Simulation summary

amorphous Si<sub>3</sub>N<sub>4</sub> with 4.3×10¹⁴ cm⁻² NH<sub>2</sub> and 4.3×10¹⁴ cm⁻² NH, reaction [C3H4F3S]* + MoCl5 → Cl* + [C3H4F3S]MoCl4 at a full inhibitor layer of CF3C2H4SH (bound by CF3C2H4SH + NH2* → C3H4SF3* + NH3; 3.4 per nm²), surface cell area 1.16 nm², p = 10 Pa / transition-state theory on optB88-vdW//r²SCAN+rVV10 (remark: not checked against measurements; an unconfirmed saddle; its edge-sharing tetrahedra may be unusually reactive; one patch of a glass that a learned potential made; the slab has a lower form; with estimated vibrations) / Arrhenius activation energy of the reaction from the adsorbed state at 400 °C: 1.32 eV / log10(k/s⁻¹) from the adsorbed state at 400 °C: 0.8 / log10(k_−1/s⁻¹) for the reverse step at 400 °C: -0.8 / log10 of the reaction probability at 400 °C: -10.9
methylated amorphous SiO2 (a model of SiOCH), with 2.8 Si-CH3 and 1.4 OH per nm², reaction OH* + PhSH → SPh* + H2O (PhSH = benzenethiol), 1.45 nm² cell, gas at 10 Pa / transition-state theory on HSE06-D3(BJ)//r²SCAN+rVV10 (remark: r2SCAN+rVV10 missed its lab check on sticking probabilities; one patch of a glass that a learned potential made; the slab may have a lower form) / Arrhenius activation energy of the reaction from the adsorbed state at 250 °C: 1.85 eV / log10(k/s⁻¹) from the adsorbed state at 250 °C: -6.1 / log10(k_−1/s⁻¹) for the reverse step at 250 °C: 3.1 / log10 of the reaction probability at 250 °C: -14.8
bare Ru(0001), reaction HfCp(OMe)3 → C8H13HfO3* + H* (by C-H scission; HfCp(OMe)3 = (cyclopentadienyl)trimethoxohafnium) at a full inhibitor layer of acetylacetone (enol) (bound by Hacac → C5H7O2* + ½ H2; 2.5 per nm²), less one molecule per cell,, 1.57 nm² cell, gas at 10 Pa / transition-state theory on r²SCAN+rVV10 (remark: not checked against measurements; an unconfirmed saddle; other bonds change too; with estimated vibrations) / Arrhenius activation energy of the reaction from the adsorbed state at 250 °C: 0.50 eV / log10 of the frequency factor for reaction of the adsorbed molecule in s⁻¹ at 250 °C: 13.1 / log10(k/s⁻¹) from the adsorbed state at 250 °C: 8.3 / log10(k_−1/s⁻¹) for the reverse step at 250 °C: 9.6 / log10 of the reaction probability at 250 °C: -2.3
bare TiN(100) slab, reaction BuSH → SBu* + H* (by S-H scission, on the surface's metal atoms; BuSH = butanethiol), surface cell area 1.16 nm², p = 10 Pa / transition-state theory on r²SCAN+rVV10 (remark: this method missed its lab check on sticking probabilities; a structure isn't fully relaxed) / Arrhenius activation energy of the reaction from the adsorbed state at 250 °C: 0.54 eV / log10 of the frequency factor for reaction of the adsorbed molecule in s⁻¹ at 250 °C: 13.4 / log10(k/s⁻¹) from the adsorbed state at 250 °C: 8.2 / log10(k_−1/s⁻¹) for the reverse step at 250 °C: 4.2 / log10 of the reaction probability at 250 °C: -0.4
a-Al<sub>2</sub>O<sub>3</sub> with a surface OH coverage of 7.2 per nm², reaction [C2H3O2]* + MoCp2H2 → H* + [C2H3O2]MoH(C5H5)2* (MoCp2H2 = bis(cyclopentadienyl)dihydridomolybdenum) at a full inhibitor layer of acetic acid (bound by AcOH + OH* → C2H3O2* + H2O; 5.4 per nm²), less one molecule per cell,, surface cell area 1.11 nm², p = 10 Pa / transition-state theory on ωB97M-V//r²SCAN+rVV10 (remark: not checked against measurements; from a constrained structure, not a true saddle; one patch of a glass that a learned potential made; the reference layer relaxed to a lower form; the slab has a lower form; with estimated vibrations) / Arrhenius activation energy of the reaction from the adsorbed state at 250 °C: 2.04 eV / log10(k/s⁻¹) from the adsorbed state at 250 °C: -7.4 / log10(k_−1/s⁻¹) for the reverse step at 250 °C: 11.5 / log10 of forward reaction events per site per second at 250 °C, disregarding the reverse reaction: -12.3
bare W(110), reaction Ru(tmm)(CO)3 → C7H5O3Ru* + H* (by C-H scission; Ru(tmm)(CO)3 = tricarbonyl(trimethylenemethane)ruthenium) at a full inhibitor layer of (dimethylamino)trimethylsilane (bound by SiMe3(NMe2) → SiC5H14N* + ½ H2; 2.0 per nm²), 1.48 nm² cell, gas at 10 Pa / transition-state theory on rev-vdW-DF2//r²SCAN+rVV10 (remark: not checked against measurements; with estimated vibrations) / Arrhenius activation energy of the reaction from the adsorbed state at 250 °C: 0.72 eV / log10(k/s⁻¹) from the adsorbed state at 250 °C: 3.4 / log10(k_−1/s⁻¹) for the reverse step at 250 °C: 6.1 / log10 of the reaction probability at 250 °C: -12.5
Si(100)-2×1:H, with a single H on every dimer atom, reaction EtOH → OEt* + H* (by O-H scission, opening one of the surface's Si-Si bonds; EtOH = ethanol), surface cell area 1.18 nm², p = 10 Pa / transition-state theory on optB88-vdW//r²SCAN+rVV10 (remark: r2SCAN+rVV10 missed its lab check on sticking probabilities) / Arrhenius activation energy of the reaction from the adsorbed state at 250 °C: 1.06 eV / log10(k/s⁻¹) from the adsorbed state at 250 °C: 1.4 / log10(k_−1/s⁻¹) for the reverse step at 250 °C: -4.9 / log10 of the reaction probability at 250 °C: -11.3
Cu (111), bare, reaction Ru(EtCp)2 → C14H17Ru* + H* (by C-H scission; Ru(EtCp)2 = bis(ethylcyclopentadienyl)ruthenium) at a full inhibitor layer of butylphosphonic acid (bound by BuPO3H2 → PC4H10O3* + ½ H2; 5.4 per nm²), less one molecule per cell,, surface cell area 1.48 nm², p = 10 Pa / transition-state theory on optB88-vdW//r²SCAN+rVV10 (remark: not checked against measurements; an unconfirmed saddle; the inhibitors move aside, over an unknown barrier; the reference layer relaxed to a lower form; with estimated vibrations) / Arrhenius activation energy of the reaction from the adsorbed state at 250 °C: 2.64 eV / log10(k/s⁻¹) from the adsorbed state at 250 °C: -11.5 / log10(k_−1/s⁻¹) for the reverse step at 250 °C: 10.2 / log10 of the reaction probability at 250 °C: -24.2
a-HfO<sub>2</sub> with a surface OH coverage of 6.7 per nm², reaction [C2H5O]* + HfCl4 → Cl* + [C2H5O]HfCl3 at a full inhibitor layer of ethanol (bound by EtOH + OH* → C2H5O* + H2O; 5.9 per nm²), less one molecule per cell,, surface cell area 1.19 nm², p = 10 Pa / transition-state theory on optB88-vdW//r²SCAN+rVV10 (remark: not checked against measurements; from a constrained structure, not a true saddle; one patch of a glass that a learned potential made; the top may be a constrained point on the way into the layer; with estimated vibrations) / Arrhenius activation energy of the reaction from the adsorbed state at 250 °C: 0.21 eV / log10(k/s⁻¹) from the adsorbed state at 250 °C: 10.0 / log10 of the reaction probability at 250 °C: -0.4
a-Ta<sub>2</sub>O<sub>5</sub> with a surface OH coverage of 4.7 per nm², reaction O-H* + SiMe3(NMe2) → O-SiMe3* + HNMe2 (SiMe3(NMe2) = (dimethylamino)trimethylsilane), surface cell area 1.27 nm², p = 10 Pa / transition-state theory on HSE06-D3(BJ)//r²SCAN+rVV10 (remark: r2SCAN+rVV10 missed its lab check on sticking probabilities; a lower path may exist; one patch of a glass that a learned potential made; the slab has a lower form; with estimated vibrations) / Arrhenius activation energy of the reaction from the adsorbed state at 250 °C: 0.65 eV / log10(k/s⁻¹) from the adsorbed state at 250 °C: 8.4 / log10(k_−1/s⁻¹) for the reverse step at 250 °C: 4.0 / log10 of the reaction probability at 250 °C: -0.1
Mo (110), bare, reaction Hf(NEtMe)4 → C12H31HfN4* + H* (by C-H scission; Hf(NEtMe)4 = tetrakis(ethylmethylamido)hafnium), surface cell area 1.12 nm², p = 10 Pa / transition-state theory on r²SCAN+rVV10 (remark: this method missed its lab check on sticking probabilities; crowded by its periodic images) / Arrhenius activation energy of the reaction from the adsorbed state at 250 °C: 0.36 eV / log10 of the frequency factor for reaction of the adsorbed molecule in s⁻¹ at 250 °C: 13.4 / log10(k/s⁻¹) from the adsorbed state at 250 °C: 9.9 / log10(k_−1/s⁻¹) for the reverse step at 250 °C: 4.3 / log10 of the reaction probability at 250 °C: 0.0